* α-germanium telluride, I_Te: r²SCAN+rVV10 with HSE06 band edges + a hydrogenic model with r²SCAN's band mass (remark: spin-orbit coupling matters here, and is left out; this method missed its lab check) (+/0) level relative to the valence band maximum 0.72 eV, (+/0) level's depth below the conduction band minimum 0.00 eV
* baddeleyite-type hafnium oxide, Cuᵢ: DD-RSH-CAM (remark: a lower state may be missing; less sure for a partly filled d or f shell; this method missed its lab check) (3+/2+) level relative to the valence band maximum 0.50 eV, (3+/2+) level's depth below the conduction band minimum 6.28 eV, (2+/+) level relative to the valence band maximum 3.84 eV, (2+/+) level's depth below the conduction band minimum 2.94 eV, (+/-) level relative to the valence band maximum 5.69 eV, (+/-) level's depth below the conduction band minimum 1.09 eV
* As on S's site in free-standing monolayer 1T-HfS2: r²SCAN+rVV10 (remark: such values missed their lab check) (2+/+) level relative to the valence band maximum 0.18 eV, (2+/+) level's depth below the conduction band minimum 1.45 eV, (+2/+1) transition level referenced to vacuum -6.53 eV, (+/0) level relative to the valence band maximum 0.36 eV, (+/0) level's depth below the conduction band minimum 1.27 eV, (+1/0) transition level referenced to vacuum -6.35 eV
* (Ti_MoV_Te) pair in suspended monolayer 2H-MoTe₂: r²SCAN+rVV10 (remark: such values missed their lab check) (+/0) level relative to the valence band maximum -0.11 eV, (+/0) level's depth below the conduction band minimum 1.28 eV, (+1/0) transition level referenced to vacuum -5.19 eV, (0/-) level relative to the valence band maximum 0.54 eV, (0/-) level's depth below the conduction band minimum 0.63 eV, (0/-1) transition level referenced to vacuum -4.53 eV
* wurtzite aluminum nitride, Ruᵢ: r²SCAN with HSE06 band edges (remark: a lower state may be missing; less sure for a partly filled d or f shell; the host's gap may be too narrow) (+/0) level relative to the valence band maximum 3.78 eV, (+/0) level's depth below the conduction band minimum 1.81 eV, (0/-) level relative to the valence band maximum 4.24 eV, (0/-) level's depth below the conduction band minimum 1.36 eV
* diamond-cubic germanium, Co_Ge: DD-RSH-CAM (remark: an unsure finite-size correction; spin-orbit coupling matters here, and is left out; may be too deep; less sure for a partly filled d or f shell; a charge may not be stable; a less sure level; this method missed its lab check) (-/2-) level relative to the valence band maximum 0.65 eV, (-/2-) level's depth below the conduction band minimum 0.07 eV [experiment: Ge (Fd-3m): defect level above the valence band 0.25 eV (for Co, double acceptor, first ionization level), defect level below the conduction band 0.3 eV (for Co, double acceptor, doubly charged A2-)]
* IGZO [P2/m], Cr_Ga, with its cations ordered, net spin 1 μB at charge +2 and 2 μB at charge +1: DFT (r2SCAN) (remark: this method missed its lab check) (2+/+) level relative to the valence band maximum 0.02 eV, (2+/+) level's depth below the conduction band minimum 1.77 eV
* α-silicon nitride [P31c], Zr_Si, on the 6c site with 4 N neighbours at a mean 1.74 Å: G0W0@r²SCAN + r²SCAN relaxation energies (remark: less sure for a partly filled d or f shell; an unsure finite-size correction; the carriers may be the host's own; a charge may not be stable; the host's gap may be too narrow; not converged with the cell's size; not checked against measurements) (-/3-) level relative to the valence band maximum 5.97 eV
* Ti adsorbed on free-standing monolayer 1T-PtS₂: r²SCAN+rVV10+SOC (remark: the same atoms are lower as another defect; one charge is never the lowest in HSE06 (negative U); such values missed their lab check) (+/0) level relative to the valence band maximum 0.17 eV, (+/0) level's depth below the conduction band minimum 1.85 eV, (+1/0) transition level referenced to vacuum -6.43 eV
* β-gallium oxide [C2/m], Rh_Ga, in its lowest form at each charge: DFT (r2SCAN) (remark: one charge would lose its carrier to a band; not checked against measurements) (2+/+) level relative to the valence band maximum -0.07 eV, pressure coefficient of the (+2/+1) charge transition level with respect to the valence band edge -3 meV/GPa, d(EC − ET)/dp, +2/+1 level 48 meV/GPa
* MgO [Fm-3m], interstitial Ti: r²SCAN with HSE06 band edges (remark: a lower state may be missing; less sure for a partly filled d or f shell; an unsure finite-size correction; the host's gap may be too narrow) (3+/2+) level relative to the valence band maximum 4.22 eV, (3+/2+) level's depth below the conduction band minimum 2.32 eV
* Mn_Zr point defect in suspended monolayer 1T-ZrS₂: r²SCAN+rVV10+SOC (remark: one charge is never the lowest in HSE06 (negative U); such values missed their lab check) (2+/+) level relative to the valence band maximum 0.28 eV, (2+/+) level's depth below the conduction band minimum 1.22 eV, (+2/+1) transition level referenced to vacuum -6.48 eV, (+/0) level relative to the valence band maximum -0.88 eV, (+/0) level's depth below the conduction band minimum 2.38 eV, (+1/0) transition level referenced to vacuum -7.64 eV
* P at the Se site of monolayer SnSe in its puckered, phosphorene-type phase (free-standing): r²SCAN+rVV10 (remark: depends on the cell's size; the carrier is lower when delocalised; such values missed their lab check) (+/0) level relative to the valence band maximum -0.12 eV, (+/0) level's depth below the conduction band minimum 1.51 eV, (+1/0) transition level referenced to vacuum -4.77 eV
* gallium ad-atom on a free-standing GaTe sheet one layer thick: rev-vdW-DF2 (remark: such values missed their lab check) (+/0) level relative to the valence band maximum 1.05 eV, (+/0) level's depth below the conduction band minimum 0.41 eV, (+1/0) transition level referenced to vacuum -4.45 eV
* t-zirconia, C_O: hybrid DFT (HSE06) (remark: an unsure finite-size correction; the host's gap may be too narrow) (6+/2-) level relative to the valence band maximum 3.47 eV, (6+/2-) level's depth below the conduction band minimum 2.27 eV
* low quartz (silica), C_Si, in its lowest form at each charge: DFT (r2SCAN) (remark: not checked against measurements) (+/0) level relative to the valence band maximum 0.08 eV, pressure coefficient of the (+1/0) charge transition level with respect to the valence band edge -92 meV/GPa, d(EC − ET)/dp, +1/0 level 185 meV/GPa